DFT results

r2SCAN+U gives monoclinic Cu4CrF15 [C2/c] a density of 4.44 g/cm^3 and a ΔE vs. competing phases of 0 meV/atom. r2SCAN+rVV10 gives NaGaSeS [Cc] a density of 3.58 g/cm^3, a ΔE vs. competing phases of 5 meV/atom and a cohesive energy Ec of 3.55 eV atom⁻¹. r2SCAN+U gives tetragonal LiCrF4 [I41md] a density of 3.59 g/cm^3 and a ΔE vs. competing phases of -6 meV/atom. r²SCAN gives NaCo3CrS5 [R3m] a density of 3.81 g/cm^3, a ΔE vs. competing phases of 29 meV/atom and a cohesive energy Ec of 4.14 eV atom⁻¹. r²SCAN predicts that tetragonal SrN2 [I4/mmm] has a density of 4.23 g/cm^3, a cohesive energy Ec of 4.40 eV atom⁻¹ and a DOS at EF of 0.482 per eV per atom. r²SCAN predicts that tetragonal Na4ReO4N [I4] has a density of 4.72 g/cm^3 and a cohesive energy Ec of 4.44 eV atom⁻¹. r²SCAN predicts that orthorhombic Mn7PoO12 [Pmm2] has a density of 6.15 g/cm^3, a ΔE vs. competing phases of 78 meV/atom, a cohesive energy Ec of 4.81 eV atom⁻¹ and a DOS at EF of 0.13 per eV per atom. r²SCAN predicts that CeNiBi [F-43m] has a density of 9.32 g/cm^3, a ΔE vs. competing phases of 71 meV/atom, a cohesive energy Ec of 4.36 eV atom⁻¹ and a DOS at EF of 0.17 per eV per atom. optB86b-vdW gives cubic NbSeI [F-43m] a density of 6.31 g/cm^3 and a ΔE vs. competing phases of 8 meV/atom. r²SCAN predicts that K9Mn2N6 [P-62m] has a density of 2.04 g/cm^3 and a cohesive energy Ec of 2.67 eV atom⁻¹. GGA-PBE predicts that MnIr3Si [P4/nmm] has a density of 15.29 g/cm^3, a ΔE vs. competing phases of 57 meV/atom, a cohesive energy Ec of 6.47 eV atom⁻¹ and a DOS at EF of 0.61 per eV per atom. r2SCAN+rVV10 gives InTe [Fm-3m] a density of 6.77 g/cm^3, a ΔE vs. competing phases of 46 meV/atom and a DOS at EF of 0.48 per eV per atom. Experiment gives InTe (I4/mcm) a density of 6.29 g/cm³ (298 K).